DFT results

| Compound | Symmetry | Case | Functional | Remark | Result |
|---|---|---|---|---|---|
| CrKSeTe | R3m | (11-20) surface plane, 5.9-Å-thick slab | r2SCAN+rVV10 | doubtful: it includes the strain energy of another functional's geometry | surface formation energy 0.62 J m-2 |
| Hf3TaSiGe | Aem2 | - | r2SCAN meta-GGA | - | bulk modulus K 162 GPa |
| magnesium silicide | Pnma | substitutional Cd on the Mg site (13-fold site), substitution level 1/32 | r2SCAN+SOC | doubtful: it includes the strain energy of another functional's geometry | energy of substitution 0.68 eV |
| C2HgIKN2 | Cmcm | substitutional In on the Hg site, substitution level 1/6 | SOGGA11 | doubtful: it includes the strain energy of another functional's geometry | energy of substitution 1.20 eV |
| CoNi intermetallic | R-3m | - | MACE-MPA-0 (machine-learned potential) | - | volume per atom 10.9 Å3/atom |
| LaPdSi (lanthanum palladium silicide) | I4_1md | (110) surface plane, 12.0-Å-thick slab | r2SCAN meta-GGA | - | WF 3.55 eV |
| PtAu4 intermetallic | I4/m | neutral Au-on-Pt antisite, Pt-rich case, periodic cell with 30 atoms | DFT-LDA | doubtful: it includes the strain energy of another functional's geometry | formation energy E_f -0.39 eV |
| MnAu8Cu2 intermetallic | - | (110)-cut slab, approximately 8 Å thick, indexed in the ordered unit cell, with Hg on the outermost Au sites | BEEF-vdW | doubtful | spin polarization around the Fermi energy 0.05 % |
| Mg6La2Si3 (magnesium lanthanum silicide) | P31m | neutral Si-on-Mg antisite (7-fold site), 66-atom supercell | r2SCAN+SOC | - | density of states N(E) averaged over approximately EF ± 0.4 eV 0.228 states/eV per atom |
| ordered Mg0.2Zn0.1Hg0.7S0.6Se0.4 | C2 | - | N12 | doubtful: it includes the strain energy of another functional's geometry | energy relative to the composition-weighted average of MgZn4S3Se2 and MgHg4S3Se2 in their I-4m2 forms 0.631 meV per atom |
| CN3Zr4 | P4/mmm | (110) surface plane, 11.5-Å-thick slab | HSE06 hybrid DFT | - | WF 2.30 eV |
| Ti8Si (titanium silicide) | I4/mmm | - | r2SCAN meta-GGA | - | a-axis length 8.670 Å; c 3.939 Å; density 4.610 g cm⁻³; mean nearest-neighbour (NN) spacing 2.797 Å; minimum interatomic distance 2.778 Å |
| VMoC (vanadium molybdenum carbide) | Pca2_1 | - | r2SCAN+SOC | - | density of states N(E) averaged over approximately EF ± 0.4 eV 0.535 states/eV per atom |
| V3Mo3Si2 (vanadium molybdenum silicide) | R32 | (10-10) surface plane, 7.8-Å-thick slab | r2SCAN meta-GGA | - | density of states N(E) averaged over approximately EF ± 0.2 eV 0.848 states/eV per atom |
| BaSrBiF2 (barium strontium bismuth fluoride) | I4mm | - | GGA-PBEsol | without LO-TO splitting | ω_max(Γ) 281 cm⁻¹ |
| CGe2La2Mn2 | C2/m | (010) surface plane, 8.2-Å-thick slab | r2SCAN meta-GGA | doubtful | surface formation energy 1.01 J m-2 |
| ScGaAl intermetallic | Pnma | (001) surface plane, 7.9-Å-thick slab | GGA-PBEsol | - | surface formation energy 1.48 J m-2 |
| Ti2Co intermetallic | I4/mmm | - | BEEF-vdW | doubtful: it includes the strain energy of another functional's geometry | formation energy from the elements -0.27 eV/atom |
| Au8Sn intermetallic | I4/mmm | (001) surface plane, 8.2-Å-thick slab | r2SCAN meta-GGA | doubtful | density of states N(E) averaged over approximately EF ± 0.2 eV 0.245 states/eV per atom |
| ScAu3O6 (scandium gold oxide) | P-1 | substitutional P on the O site (site 2 of 3), x_P = 8.33% | GGA-PBEsol | doubtful | total spin moment per cell 0.339 μ_B; maximum site-projected spin moment 0.110 μ_B |
| Mg2PdBi intermetallic | P4/mmm | (110) surface plane, 9.3-Å-thick slab | r2SCAN meta-GGA | - | mean nearest-neighbour (NN) spacing 2.802 Å; separation of the film's two opposite outermost atomic planes 7.706 Å; minimum interatomic distance 2.561 Å |
| hexagonal tantalum diboride | - | substitutional Al on the Ta site, x_Al = 5.56% | GGA-PBEsol | - | density of states N(E) averaged over approximately EF ± 0.4 eV 0.313 states/eV per atom |
| SrCa2Au3 | P4/mmm | (101) surface, 10.3 Å film | WC | - | computed band gap 0.00 eV |
| cadmium pyrophosphate | P-1 | neutral P vacancy (site 2 of 2), 44-atom supercell | r2SCAN meta-GGA | - | total spin moment per cell 3 μ_B; maximum site-projected spin moment 0.894 μ_B |